Calculated properties

high-temperature BaSiO₃(001) surface by DFT-r2SCAN => cation-site H₂O adsorption energy -0.93 eV, cation-site NH₃ adsorption energy -0.75 eV, adsorption energy difference (H₂O minus NH₃) at a metal or metalloid cation site -0.18 eV
LiGe2VO6 (space group C2/c), (110) surface, on: cation, u: V 3.25 by r²SCAN+U with 3.25 eV on V => cation-site H₂O adsorption energy -1.03 eV, cation-site NH₃ adsorption energy -1.13 eV, adsorption energy difference (H₂O minus NH₃) at a metal or metalloid cation site 0.10 eV
1:2 ordered perovskite Ba₃MgTa₂O₉(011̄1) surface, on: cation by DFT-r2SCAN (remark: with the H2O split) => cation-site H₂O adsorption energy -1.77 eV, adsorption energy difference (CO minus H₂O) at a metal or metalloid cation site 1.13 eV
NiWO₄(010) surface (space group P2/c) by r²SCAN+U => cation-site H₂O adsorption energy -1.00 eV, adsorption energy difference (H₂O minus NH₃) at a metal or metalloid cation site 0.24 eV
FeO(212) surface (space group C2/c), on: cation by r²SCAN+U (remark: with the H2O split) => cation-site H₂O adsorption energy -1.83 eV, adsorption energy difference (CO minus H₂O) at a metal or metalloid cation site 0.86 eV
Mg₂VO₃(101̄2) surface (space group P3̄m1) by DFT-r2SCAN => cation-site H₂O adsorption energy -0.71 eV, cation-site NH₃ adsorption energy -0.86 eV, adsorption energy difference (H₂O minus NH₃) at a metal or metalloid cation site 0.15 eV
orthorhombic CaZrO₃(010) surface, on: cation by DFT-r2SCAN (remark: with the H2O split) => cation-site H₂O adsorption energy -1.74 eV, adsorption energy difference (CO minus H₂O) at a metal or metalloid cation site 1.32 eV
honeycomb layered Na₃Co₂SbO₆(131) surface by DFT-r2SCAN (remark: with the H2O split) => cation-site H₂O adsorption energy -0.88 eV, adsorption energy difference (CO minus H₂O) at a metal or metalloid cation site 0.16 eV
CuMnO₂(100) surface (space group C2/m) by r²SCAN+U => cation-site H₂O adsorption energy -0.43 eV, cation-site CO adsorption energy -0.27 eV, adsorption energy difference (CO minus H₂O) at a metal or metalloid cation site 0.16 eV
Ga₂V₄O₉(101̄) surface (space group C2/c) by r²SCAN+U (remark: with the H2O split) => cation-site H₂O adsorption energy -1.26 eV, adsorption energy difference (H₂O minus NH₃) at a metal or metalloid cation site 0.14 eV
brannerite-type ZnV2O6 (space group C2/m), (201) surface by DFT-r2SCAN => cation-site H₂O adsorption energy -1.10 eV, cation-site CO adsorption energy -0.38 eV, adsorption energy difference (CO minus H₂O) at a metal or metalloid cation site 0.72 eV
SrBi₂O₆(0001) surface (space group P3̄1m) by DFT-r2SCAN => cation-site H₂O adsorption energy -1.07 eV, cation-site CO adsorption energy -0.35 eV, adsorption energy difference (CO minus H₂O) at a metal or metalloid cation site 0.73 eV